With PET-OMat-S (machine-learned potential), we obtain for ScZr2MgN (P4/mmm) a bulk elastic modulus of 112 GPa.

Calculations on chalcopyrite SnZnAs₂ ((001) in-plane biaxial strain of -1%) with GW (G0W0 from HSE06) yield a calculated bandgap of 0.8 eV. In the lab, unstrained SnZnAs2 (chalcopyrite, I-42d) shows a band gap of 0.73 eV (300 K).

Calculations on ZrIr2As2 (I4/mmm) with LDA yield a density of states within about 0.2 eV of the Fermi energy of 0.460 states/eV per atom.

With PBEsol, we obtain for SnCa₂Se₃ (#164) (remark: without LO-TO splitting) a highest phonon wavenumber at q = 0 (without LO–TO splitting) of 246 1/cm.

With PET-MAD-S 1.6 (machine-learned potential), we obtain for CuAg2Pd (I4/mmm) a second-order elastic constant C44 of 76.30 GPa, a νH of 0.317, a polycrystalline P-wave velocity of 4.177 km s⁻¹, an isotropic aggregate VS of 2.163 km s⁻¹ and a Debye characteristic temperature from elastic data of 290.1 K.

Calculations on Cd₃BeS₄ (#215) (ε_biax = +1% in the (001) plane, all other strains zero) with r2SCAN (remark: without LO-TO splitting) yield a highest phonon wavenumber at q = 0 (without LO–TO splitting) of 436 1/cm.

With PBEsol, we obtain for Al₂CdZn₃P₂N₈ (#1) (remark: without LO-TO splitting) a highest phonon wavenumber at q = 0 (without LO–TO splitting) of 945 1/cm.

Calculations on Mg2CdC3N6 (C2/m) with r2SCAN (remark: doubtful: two programs disagree under PBEsol) yield an average lattice thermal conductivity at 300 K of 8.409 W/mK and a κl,avg (300 K, no isotope scattering) of 8.500 W/mK.